Mo(PhEt)2 adsorbed on Mo(110) precovered with 1.1 PhEt per nm² (1.75 nm² cell, PhEt: ethylbenzene) was studied in RPBE//rev-vdW-DF2 (remark: the same calculation in rev-vdW-DF2 missed its lab check on clean surfaces), where its adsorption energy (negative if bound) equals 1.10 eV and its change in adsorption energy from the clean surface (positive if weaker) equals 0.89 eV.

Within RPA@PBEsol//r2SCAN+rVV10, HfCl4 on chlorinated monoclinic HfO2(-111) with 2.3 singly coordinated (terminal) and 6.9 bridging Cl per nm² (molecularly adsorbed at 0.76 per nm²) (remark: not checked against measurements) is found to have an adsorption energy (negative if bound) of -0.46 eV.

SiMe2(NMe2)2 adsorbed on bare monoclinic WO3(001) (molecularly adsorbed at 0.92 per nm²) was studied in r2SCAN+rVV10 (remark: not checked against measurements; the gap nearly closes, so it's sensitive to the cell and method), where its adsorption energy (negative if bound) equals -1.14 eV.

SiCl3OCH(CH3)2 on the Si-terminated (021) facet of TiSi2 in the C49 structure (axis convention a < c < b) was studied in rev-vdW-DF2 (remark: this method missed its lab check), where its adsorption energy (negative if bound) equals -0.55 eV and its formation energy (against CH4(g), H2O(g), SiH4(g), HCl(g) and H2(g)) equals -1.82 eV.